Computed values

crystal & symmetry & system & method & remark & result \\
\hline
tungsten dioxide & - & 2D form & GGA-PBE & - & valence band maximum below the vacuum level 6.39 eV \\
BeZnSeTe & Pmm2 & +1.2% biaxial strain in the (100) plane & SCAN & - & calculated direct gap E$_g$,dir 1.593 eV \\
ordered Ga$_{0.25}$Al$_{0.5}$In$_{0.25}$N & Pmm2 & - & HSE06@PBE & - & calculated band gap E$_g$ 1.79 eV \\
rock-salt hafnium nitride & - & -1.5% equibiaxial strain in (001) & PET-OMat-S (machine-learned potential) & - & energy relative to the unstrained structure 10.06 meV/atom; average in-plane stress (tensile positive) -9.613 GPa \\
Al$_2$Ru & I4/mmm & - & r²SCAN & doubtful: the gap is so narrow that the bands may be crossed or inverted & calculated direct gap E$_g$,dir 0.632 eV \\
GeSn3O4 & Cm & at 2 GPa & GGA-PBEsol & - & electron effective mass m* 0.28 m₀ \\
TiBi$_2$MgO$_6$ & R3 & -0.8% equibiaxial strain in (0001) & LDA & - & calculated band gap E$_g$ 2.58 eV \\
potassium tetrafluoroargentate(II) & I4/mmm & +0.75% equibiaxial strain in (110) & r²SCAN & - & (110) out-of-plane strain -1.010 % \\
Al$_2$Cr$_3$TiC$_2$ & P3m1 & -2.4% uniaxial strain parallel to [11$\bar{2}$0] & GGA-PBEsol & - & DOS near E$_F$ (about ±0.2 eV) 0.601 states/eV per atom; energy relative to the unstrained structure 7.133 meV/atom; tension-positive uniaxial stress -8.345 GPa \\
WSSe & - & 2D form & MACE-MPA-0 (machine-learned potential) & without LO-TO splitting & maximum zone-center phonon frequency (no LO-TO splitting) 398 cm^-1 \\
Ti4ZrN5 & Immm & - & GGA-PBE & - & cell volume per atom 10.1 Å3/atom \\
In8Te2Se3S3 & P3m1 & - & HSE06@PBE & - & calculated band gap E$_g$ 0.71 eV \\